* fluorinated alpha-Al$_2$O$_3$(0001), 10.2 F/nm², reaction Al* + 3 F* + 2 HBr(g) → Al vacancy + AlFBr2(g) + 2 HF(g) at a top Al atom (originally bonded to 3 F and 3 O), in a rebuilt form of the surface, 1.37 nm² cell: HSE06-D3(BJ)//r²SCAN+rVV10 (remark: r2SCAN+rVV10 missed its lab check on which materials etch; the starting site has a lower form; the surface has many rebuilt forms, and lower ones may exist) overall reaction energy per atom removed 4.81 eV
* five-coordinate site of α-AlF$_3$(01-12), reaction Al* + 3 F* + 2 Ga(NMe2)3(g) → Al vacancy + AlF(NMe2)2(g) + 2 GaF(NMe2)2(g) at a top Al atom (originally bonded to 5 F), 1.92 nm² cell: rev-vdW-DF2//r²SCAN+rVV10 (remark: r2SCAN+rVV10 missed its lab check on which materials etch) overall reaction energy per atom removed 5.28 eV
* chlorinated monoclinic HfO2(-111), with 9.2 Cl per nm², reaction Hf* + 4 Cl* + 2 HCOOH(g) → Hf vacancy + HfCl2(HCOO)2(g) + 2 HCl(g) at a top Hf atom (originally bonded to 4 O and 3 Cl), 1.31 nm² cell: rev-vdW-DF2//r²SCAN+rVV10 (remark: r2SCAN+rVV10 missed its lab check on which materials etch; includes the strain of a crowded layer; may include a rearrangement of the surface) overall reaction energy per atom removed 0.90 eV
* HfF$_4$(100) plus one HfF$_4$ unit, reaction Hf* + 4 F* + 2 Al(CH3)3(g) → HfF2(CH3)2(g) + 2 AlF(CH3)2(g) at the added Hf atom (originally bonded to 6 F), 1.52 nm² cell: RPBE//r²SCAN+rVV10 (remark: r2SCAN+rVV10 missed its lab check on which materials etch) overall reaction energy per atom removed 0.31 eV
* LaF$_3$ (0001), reaction La* + 3 F* + pyridine(g) → La vacancy + LaF3(py)(g) (py = pyridine) at a top La atom (originally bonded to 9 F), 1.33 nm² cell: HSE06-D3(BJ)//r²SCAN+rVV10 (remark: not checked against measurements) overall reaction energy per atom removed 4.78 eV
* HfF$_4$ (100), reaction Hf* + 4 F* + CH3CN(g) → Hf vacancy + HfF4(CH3CN)(g) at a top Hf atom (originally bonded to 6 F), 1.52 nm² cell: ωB97M-V//r²SCAN+rVV10 (remark: not checked against measurements) overall reaction energy per atom removed 2.85 eV
* five-coordinate site of GaF$_3$(01-12), reaction Ga* + 3 F* + TMEDA(g) → Ga vacancy + GaF3(TMEDA)(g) (TMEDA = tetramethylethylenediamine) at a top Ga atom (originally bonded to 5 F), 2.01 nm² cell: RPBE//r²SCAN+rVV10 (remark: not checked against measurements) overall reaction energy per atom removed 1.00 eV
* (-111)-oriented β-ZrF$_4$ surface, reaction Zr* + 4 F* + 2 pyridine(g) → Zr vacancy + ZrF4(py)2(g) (py = pyridine) at a top Zr atom (originally bonded to 6 F), 1.80 nm² cell: HSE06-D3(BJ)//r²SCAN+rVV10 (remark: not checked against measurements) overall reaction energy per atom removed 0.40 eV